SevenNet-0 (machine-learned potential) gives NbP in I41md (+3% biaxial strain in the (110) plane, other dimensions held) a lowest q = 0 optical phonon frequency ν$_{opt}$ (minus sign if imaginary) of 87.24 cm^-1.
optB88-vdW gives NiAs-type MoN (under 10 GPa) a lowest q = 0 optical phonon frequency ν$_{opt}$ (minus sign if imaginary) of 161.6 cm^-1.